First-principles data

LDA + Kubo-Greenwood on PBEsol geometries run on Mo (space group Im-3m), randomly distributed substitutional Sn on Mo sites, 3.0 defects per 100 lattice sites, static lattice, directionally averaged finished: residual resistivity = 22.1 μΩ cm, residual resistivity per defect concentration = 7.4 μΩ cm per % of sites
PBEsol on HSE06 geometries run on wurtzite AlN, pair made of a sulfur substitutional on nitrogen and a gallium substitutional on aluminum (S(N)–Ga(Al)), charge 0, spin 1/2, about Cs symmetry, nucleus: Al with 4 N at 1.87 to 1.90 Å, 4.93 Å from the atom with the most spin, mean of 2 alike (remark: the isotropic part lacks core polarization) finished: isotropic ²⁷Al hyperfine coupling a = 37.0 MHz, axial ²⁷Al hyperfine coupling b (A∥ = a + 2b) = 0.97 MHz
harmonic transition-state theory on RPBE//rev-vdW-DF2 run on H2O_ads + O_ads → 2 OH_ads on Ir(211) pre-covered with 9.1 O per nm², surface cell area 1.09 nm² (remark: the layer rearranges into a higher form than its reference, and a lower one may exist; the layer has a lower arrangement that the search missed; the search may have missed a lower arrangement of the layer) finished: log10 of the forward rate constant in s⁻¹ (200 °C, per site at unit coverages) = 8.7, log10 of the forward rate constant in s⁻¹ (300 °C, per site at unit coverages) = 9.4, log10 of the forward rate constant in s⁻¹ (400 °C, per site at unit coverages) = 9.9, log10 of the backward rate constant in s⁻¹ (300 °C, per site at unit coverages) = 9.9
HSE06 at r2SCAN's lattice run on Si2N2O (space group Cmc21), F on O's site next to a vacancy of Si, charge -2, C1 symmetry finished: bond length F-Si (at the defect) = 1.575 Å
harmonic transition-state theory on optB88-vdW//rev-vdW-DF2 run on SiHCl2–H bond-breaking step SiH2Cl2* → SiHCl2* + H* on Si-terminated CoSi2(111) with 3.4 acac nm⁻² preadsorbed, 1.49 nm² cell, acac: acetylacetonate (remark: the same calculation in rev-vdW-DF2 missed its lab check on clean surfaces' barriers; the surface itself rearranges; the layer rearranges into a lower form than its reference; an adsorbed state may be short-lived; the layer has a lower arrangement that the search missed; counts from the reactant's rearranged layer; the top may be too high, as its layer is in a higher form than the reactant's) finished: log10 of the forward rate constant in s⁻¹ (200 °C) = 6.4, log10 of the forward rate constant in s⁻¹ (300 °C) = 7.4, log10 of the forward rate constant in s⁻¹ (400 °C) = 8.1
HSE06 hybrid DFT run on m-ZrO2, pair made of a germanium substitutional on zirconium and a fluorine substitutional on oxygen (Ge(Zr)–F(O)), defect charge 0, S = 1/2, O position (3 × Zr, d_avg = 2.09 Å), ~C1 point symmetry (remark: this charge is never the stable one) finished: net spin on all the F atoms = 0.04 electrons, net spin on all the Ge atoms = 0.48 electrons, net spin on all the O atoms = 0.43 electrons, net spin on all the Zr atoms = 0.04 electrons
HSE06 hybrid DFT run on HfSiO4 (space group I41/amd), N on O's site next to P on Si's site, charge -1, spin 1/2, about C1 symmetry, nucleus: Si with 4 O at 1.61 to 1.63 Å, 3.65 Å from the atom with the most spin (remark: this charge is never the stable one; the isotropic part lacks core polarization) finished: principal ²⁹Si hyperfine value (smallest in size) = -0.08 MHz, principal ²⁹Si hyperfine value (middle in size) = 0.66 MHz, principal ²⁹Si hyperfine value (largest in size) = -2.70 MHz
DD-PBE0 on HSE06 geometries run on zincblende SiGe, interstitial cobalt (Co(i)), an ordered alloy, charge 0, spin 3/2, about Td symmetry, nucleus: Si with 4 Ge at 2.40 Å, 9.9 Å from the atom with the most spin, mean of 12 alike finished: net spin on the atom (in its Voronoi cell) = 0.007 electrons
HSE06 hybrid DFT run on ferroelectric orthorhombic HfO2, pair made of an yttrium substitutional on hafnium and a tantalum substitutional on hafnium (Y(Hf)–Ta(Hf)), charge -1, spin 1/2, about C1 symmetry, nucleus: Hf with 7 O at 2.03 to 2.24 Å, 3.39 Å from the atom with the most spin (remark: hardly checked against measurements for such a metal; the electron may be partly the host's own; the isotropic part lacks core polarization) finished: principal ¹⁷⁷Hf hyperfine value (smallest in size) = 7.43 MHz, principal ¹⁷⁷Hf hyperfine value (middle in size) = 8.07 MHz, principal ¹⁷⁷Hf hyperfine value (largest in size) = 8.57 MHz
r2SCAN on HSE06 geometries run on HfZrO4 (space group Pc), pair made of a tungsten substitutional on hafnium and a fluorine substitutional on oxygen (W(Hf)–F(O)), polar orthorhombic phase, Hf and Zr in alternate (001) planes, charge +1, spin 1, on the O site with 2 Hf and 1 Zr at a mean 2.11 Å, about C1 symmetry, nucleus: O with 1 W at 2.07 Å, 2 Zr at 2.14 to 2.26 Å and 1 Hf at 2.24 Å, 2.07 Å from the atom with the most spin (remark: in a test radical the isotropic part was over 25% off the all-electron value) finished: isotropic ¹⁷O hyperfine coupling a = -3.28 MHz, axial ¹⁷O hyperfine coupling b (A∥ = a + 2b) = 2.56 MHz
DD-r2SCAN run on C (space group Fd-3m), Sc on C's site, net spin 1 μB at charge 0 and 0 μB at charge -1 finished: mass-weighted displacement ΔQ between the charge states (0/-1) = 2.56 amu^½ Å, largest displacement of an atom between the charge states (0/-1) = 0.34 Å
DFT (PBEsol) run on α-cristobalite SiO2(101) with 4.9 single silanols per nm², band of the bend of OH bonded to Hf and Si (one mode per cell) at the reacting site after the step O-HfCl3* + H2Se → O-HfCl2(SeH)* + HCl (earlier: HfCl4 binds at O-H and loses Cl as HCl), 1.6 nm² cell (remark: not checked against measurements; the product may have lower forms) finished: infrared intensity (per cell, field normal to the surface) = 79 km/mol
ωB97M-V/SMD//B3LYP-D4 run on first transition state in the aqueous cleavage of the Si-O bond of SiF-O at a corner of the cube Si8O12, whose other corners bear H (a cluster model of SiO2) by HF with H3O⁺, 3 further explicit waters, etchant at 1 mol/L, its parts already together, associative path; at this point: Si-F forms and H transfer finished: Si-O Wiberg bond order (bond to the leaving group) = 0.72, intrinsic atomic orbital charge on the central Si = 1.97 e, intrinsic atomic orbital charge on the leaving O = -1.00 e, Si-F Wiberg bond order (forming bond) = 0.25
r2SCAN meta-GGA run on interstitial hydrogen in amorphous indium titanium oxide (In:Ti = 5:1), q = -1, H–In = 1.82 and 1.93 Å, nearest O at 2.63 Å from H (remark: a learned potential made the glass; this method's wavenumbers just missed their lab check) finished: highest harmonic wavenumber of H = 1706 cm-1, Bader charge of H = -0.43 e
HSE06 ΔSCF on r2SCAN geometries run on cubic GaAs, pair made of a silicon substitutional on gallium and a carbon substitutional on arsenic (Si(Ga)–C(As)), charge 0, atom: Si with 1 C at 1.90 Å and 3 As at 2.45 Å, part of the defect (remark: such values missed their lab check; one k-point can split like atoms by about 0.3 eV; the frozen core may make Si's shifts 10 to 20% too large) finished: core-level Si 2p binding-energy shift (relative to Si on Ga's site at charge +1) = -0.18 eV
optB88-vdW//rev-vdW-DF2 run on reaction Ni(dmap)2* → Ni(CH3N(CH3)CH2C(CH3)O)(dmap)* + H* on Al-terminated NiAl(100), dmap: 1-dimethylamino-2-propoxide (remark: the same calculation in rev-vdW-DF2 missed its lab check; the barrier may be too low, as DFT didn't follow the whole path) finished: energy of the transition state relative to the gas-phase reactant = -4.81 eV
HSE06 hybrid DFT run on an N vacancy with added H near the interface of Si3N4 on the polar faces of GaN, 6.0 Å into the GaN from interface 2, the N face, (000-1), of GaN against Si3N4 (remark: one site in one model; shallow levels aren't counted; the passivant doesn't stay bonded at the defect) finished: stable charge with the Fermi level at the VBM of GaN = 2 e, stable charge with the Fermi level at the CBM of GaN = 0.00 e
transition-state theory with Eckart tunneling on PW6B95-D3(BJ)//ωB97X-D3(BJ) run on vapor-phase ligand metathesis of Rh(CH2CHCH2)(CO)2 with GeH4 giving RhH(CO)2 and GeH3CH2CHCH2 (remark: not checked against measurements) finished: log10 of the rate constant in cm³ molecule⁻¹ s⁻¹ (100 °C, high-pressure limit) = -24.3, log10 of the rate constant in cm³ molecule⁻¹ s⁻¹ (200 °C, high-pressure limit) = -21.9, log10 of the rate constant in cm³ molecule⁻¹ s⁻¹ (300 °C, high-pressure limit) = -20.4, log10 of the rate constant in cm³ molecule⁻¹ s⁻¹ (400 °C, high-pressure limit) = -19.4
r2SCAN meta-GGA run on additional S atom in a-TaN, in one simulation cell, at the energetically most favorable site, 2.37, 2.43, 2.46 and 2.67 Å from neighboring Ta atoms (remark: a most stable site has a host atom moved to another place, and a lower one may have been missed; a learned potential made the glass) finished: vibrational frequency of S in the fixed host (lowest of three modes) = 238 cm⁻¹, vibrational frequency of S in the fixed host (middle of three modes) = 310 cm⁻¹, vibrational frequency of S in the fixed host (highest of three modes) = 428 cm⁻¹
PBE0-D3(BJ)//ωB97X-D3(BJ) run on pre-reaction complex for the gas-phase abstraction reaction Ta(CH3)3Cl2 + NH2 → Ta(CH2)(CH3)2Cl2 + NH3, doublet spin state (remark: not checked against measurements) finished: enthalpy at 298 K relative to the separated reactants = -105.4 kJ/mol
HSE06 hybrid DFT run on 4H-SiC (space group P63mc), pair made of a scandium substitutional on silicon and a fluorine substitutional on carbon (Sc(Si)–F(C)), 4H polytype, charge +1, spin 1/2, on the hexagonal site of C and the quasi-cubic site of Si, about Cs symmetry, nucleus: Si with 4 C at 1.87 to 1.90 Å, 2.89 Å from the atom with the most spin (remark: the isotropic part lacks core polarization) finished: principal ²⁹Si hyperfine value (smallest in size) = -35.2 MHz, principal ²⁹Si hyperfine value (middle in size) = -36.5 MHz, principal ²⁹Si hyperfine value (largest in size) = -47.0 MHz
harmonic transition-state theory on RPBE//rev-vdW-DF2 run on NH3* → NH2* + H* on Al/Ru-terminated RuAl(110) finished: log10 of the forward rate constant in s⁻¹ (200 °C) = -0.2, log10 of the forward rate constant in s⁻¹ (300 °C) = 1.9, log10 of the forward rate constant in s⁻¹ (400 °C) = 3.4, log10 of the backward rate constant in s⁻¹ (300 °C, per site at unit coverages) = 1.5, log10 of the reaction probability per collision from the gas (300 °C) = -8.5
r2SCAN meta-GGA run on Si2CN4 (space group Aea2), silver substitutional on carbon (Ag(C)) (remark: the spin is unsure) finished: unpaired electrons (charge +1) = 2, unpaired electrons (charge -1) = 2, unpaired electrons (charge -2) = 1, unpaired electrons (charge -3) = 0.0, local moment on the Ag atom (charge +1, in its PAW sphere) = 0.20 μB, local moment on the Ag atom (charge -1, in its PAW sphere) = 0.25 μB
RPBE//rev-vdW-DF2 run on MoO(OH)Cl2 on the Mo/Si-terminated (110) surface of tetragonal MoSi2 (remark: the same calculation in rev-vdW-DF2 missed its lab check) finished: formation energy (against Mo(s), HCl(g), H2O(g) and H2(g)) = -2.76 eV
ωB97M-V/C-PCM//B3LYP-D4 run on the aqueous cleavage of the In-As bond of In(OH)2(H2O)-AsH2 (a cluster model of InAs) by water, no further explicit waters, etchant at 1 mol/L, hydrolysis (remark: this method missed its lab check; the change with temperature is unreliable; the metal has fewer neighbors than in many solids, so may react far more easily than its film; the metal may hold too few waters; ωB97M-V's barriers on metals are below measured ones) finished: log10 of the Eyring rate per bond in s⁻¹ (80 °C, in pure water) = -6.4, log10 of the Eyring rate per bond in s⁻¹ (160 °C, in pure water) = -3.8
RPBE//r2SCAN+rVV10 run on otherwise H-covered Ge(110), reaction GeH3* + H* → GeH2* + H2(g) (elimination from an adsorbed fragment; the group's H leaves with the other site's H) at two bonded surface atoms (Ge-GeH3 and Ge-H), 1.36 nm² cell (remark: not checked against measurements; other bonds change too) finished: reaction energy (to the separated products) = 1.01 eV, reaction energy (to the adsorbed products, before desorption) = 1.04 eV, desorption energy of the gaseous product = -0.03 eV
TASK on r2SCAN geometries run on P63mc phase of InN incorporating 2.0×10²¹ Sn atoms per cm³ in place of 6.25% of its In atoms, periodically doped with neutral impurities, r2SCAN cell parameters from before doping, excluding SOC (remark: the same calculation in HSE06 missed its lab check) finished: optical effective mass along c (undoped host with as many electrons in rigid bands) = 0.498 m_e, optical effective mass perpendicular to c (undoped host with as many electrons in rigid bands) = 0.539 m_e
RPBE on PBEsol geometries run on Ag (space group Fm-3m), substitutional V on the Ag site at the 1/2⟨110⟩ edge dislocation, slip vector 1/2⟨110⟩ on (111), line sense along ⟨112⟩, one defect per 9.9 Å of dislocation length (remark: the same calculation in r2SCAN missed its lab check; only the best place tried, as it's hardly bound or is repelled) finished: binding energy to the dislocation (positive if they attract) = -0.03 eV
r2SCAN+rVV10 run on W(NtBu)2(NMe2)2 adsorbed on bare rutile SnO2(110), 0.58 intact molecules per nm² (remark: partly dissociated, with a bond stretched by over 18%; the gap nearly closes, so it's sensitive to the cell and method) finished: shortest bond from adsorbate N to surface Sn = 2.25 Å, shortest bond from adsorbate W to surface O = 2.05 Å, largest change in W-N bond length on adsorption = 0.359 Å, largest change in C-N bond length on adsorption = 0.042 Å, largest change in C-H bond length on adsorption = 0.035 Å
B2GP-PLYP-D3(BJ)//ωB97X-D3(BJ) run on the gas-phase dissociative ionization e⁻ + MnCp(CO)(N2) → MnCp(N2)⁺ + CO + 2 e⁻ (remark: not checked against measurements; a ground state's spin is unsure; spin-contaminated) finished: thermochemical threshold energy at 0 K = 6.64 eV
B2GP-PLYP-D3(BJ)//ωB97X-D3(BJ) run on gas-phase dissociative electron attachment e⁻ + BCl2(hfac) → BCl(hfac)⁻ + Cl, hfac: hexafluoroacetylacetonato (remark: not checked against measurements) finished: thermochemical threshold energy at 0 K = 0.44 eV
r2SCAN+rVV10 on r2SCAN geometries run on NiGa (space group Pm-3m), mode I cleavage on (110), cleaved between atomic layers 2.03 Å apart, each surface terminated by both Ni and Ga (remark: not checked against measurements) finished: relaxed work of separation (both faces together, in the 1×1 cell) = 3.01 J/m², rigid work of separation (both faces together, unrelaxed) = 3.28 J/m², peak traction (in rigid separation, estimated at r2SCAN's peak opening) = 22.2 GPa